First-principles data

In-Bi compound InBi (P4/nmm), Pb<sub>In</sub>, 1-in-16 replacement / GGA-PBE / density of states N(E) averaged over approximately E<sub>F</sub> ± 0.4 eV: 0.398 states/eV per atom
Ba2Pd4BiAs3 (I4mm) / GGA-PBEsol / V/N: 22.8 Å³/atom